First-principles data

WC predicts that HgMg2S3 (P3m1, #156) has a hole mass (harmonic mean over directions) of 0.352 m_e.

GFN1-xTB (tight binding) predicts that cubic boron monoarsenide (F-43m, #216) (biaxial ε∥ = +2.4%, (111) plane) has a hole mass (harmonic mean over directions) of 0.222 m_e, an energy relative to the unstrained cell of 17.56 meV/atom and a mean in-plane stress, positive in tension of 8.525 GPa.

mBJ predicts that rhombohedral sodium azide (pressure: 10 GPa) has a hole mass (harmonic mean over directions) of 2.005 m_e.

PBE+D3(BJ) gives B2PSb (R3m) (+3% uniaxial strain along [0001]) (remark: doubtful: the gap is so narrow that the bands may be inverted) a hole mass (harmonic mean over directions) of 0.267 m_e.